Computed values

- Zn<sub>2</sub>IrMg [I4/mmm, no. 139]: HISS+SOC theoretical band gap 0.00 eV
- Sc3RuCo2Sn3 [P-62m]: BEEF-vdW (remark: doubtful: it includes the strain energy of another functional's geometry) energy of formation -0.44 eV per atom
- CdGePAs [Cc, no. 9], Si dopant on a P site, substitution level 1/8: r²SCAN lattice constant a 8.323 Å, lattice constant b 8.288 Å, lattice constant c 6.915 Å, mean distance from the doped site to its 4 nearest neighbours 2.475 Å, change in volume per atom 0.477 %
- Pt<sub>3</sub>PdTi<sub>4</sub> [Fmm2, no. 42]: r²SCAN theoretical band gap 0.00 eV
- HfRhCuZn [F-43m], Ti substituting for Hf, 1 in 8: GGA-PBEsol density of states within about 0.4 eV of the Fermi level 0.639 states/eV per atom
- VO [R-3m], (11-20) surface, 7.9 Å film: r²SCAN (remark: doubtful) work function 3.91 eV
- (010)-oriented Ca<sub>2</sub>SrTe<sub>3</sub> surface [Immm, no. 71], slab thickness = 6.4 Å: GGA-PBEsol surface energy 0.32 J/m²
- Ga<sub>2</sub>Co<sub>4</sub>NbTa [P4/mmm, no. 123]: WC density of states within about 0.4 eV of the Fermi level 0.497 states/eV per atom, spin polarisation near the Fermi level 6.60 %, largest spin moment on one atom 0.968 μB, magnetocrystalline anisotropy (positive for an easy axis) 0.015 meV/atom, magnetocrystalline anisotropy per volume (positive for an easy axis) 0.194 MJ/m³, orbital moment of the most magnetic element 0.049 μB
- neodymium tritelluride (NdTe<sub>3</sub>) [Cmcm, no. 63]: r²SCAN+D3(BJ) net moment 0.75 μB per atom
- Zr<sub>4</sub>S<sub>7</sub>Se [Cm, no. 8], two-dimensional crystal, number of layers: 3: LDA mean electron mass 0.43 electron masses
- WMo<sub>5</sub>Nb<sub>2</sub> [Immm, no. 71]: r²SCAN density 10.89 g/cm³, mean distance to the nearest neighbour 2.743 Å, lattice constant a 3.186 Å, lattice constant b 4.499 Å, lattice constant c 18.07 Å, mean distance from Mo to its 8 nearest neighbours 2.757 Å
- Bi<sub>3</sub>AgO<sub>4</sub>Br<sub>2</sub> [Amm2, no. 38], Ge dopant on a Bi site (site 2 of 3), substitution level 1/9: PET-OMat-S+D3(BJ) (machine-learned potential) substitution energy 0.79 eV
- ScAcTeO<sub>6</sub> [P312, no. 149], neutral missing O atom, vs. pure elements, 27 atoms/cell: r²SCAN defect formation energy 3.45 eV
- Mg5Pt6Al [Immm], (001) surface, 12.4 Å film: OFR2 (remark: doubtful: it includes the strain energy of another functional's geometry) surface energy 1.57 J/m²
- (11-20)-oriented AlCu<sub>5</sub>Co surface [R3m, no. 160], slab thickness = 5.1 Å: r²SCAN work function 4.32 eV
- RuOsSe4 [P2/m], neutral Os vacancy, 24-atom cell, from the pure elements: WC (remark: doubtful: it includes the strain energy of another functional's geometry) defect formation energy 1.39 eV
- Cu3SbTeSe3 [Cm]: GGA-PBEsol volume 23.4 Å³ per atom
- Ni<sub>3</sub>IrGe<sub>2</sub> [Pmc2<sub>1</sub>, no. 26], Si dopant on a Ge site (next to 4 Ir and 5 Ni), substitution level 1/8: r²SCAN+rVV10 substitution energy -0.98 eV
- Y8C3Se4O [R-3m], neutral Se interstitial, 32-atom cell, from the pure elements: PET-OMAD-S (machine-learned potential) defect formation energy 0.61 eV
- GaAuSc [P6<sub>3</sub>/mmc, no. 194], neutral Ga-on-Sc antisite defect, 36 atoms per supercell: HSE density of states within about 0.4 eV of the Fermi level 0.353 states/eV per atom
- Pd<sub>5</sub>La<sub>3</sub>Si [C2/m, no. 12], Ag dopant on a Pd site (12-fold site), substitution level 1/20: r²SCAN substitution energy 1.02 eV
- (110)-oriented Zn<sub>3</sub>Au<sub>2</sub>Nb surface [P4/mmm, no. 123], slab thickness = 8.1 Å: r²SCAN mean distance to the nearest neighbour 2.699 Å, distance between the film's outermost nuclei 6.376 Å, shortest distance between two atoms 2.663 Å
- (101)-oriented Ag<sub>3</sub>Pt<sub>2</sub> surface [I4/mmm, no. 139], slab thickness = 8.3 Å: r²SCAN surface energy 1.31 J/m²
- Ga<sub>4</sub>Cu<sub>4</sub>Ca<sub>3</sub> [I-43m, no. 217]: HSE density of states within about 0.4 eV of the Fermi level 0.362 states/eV per atom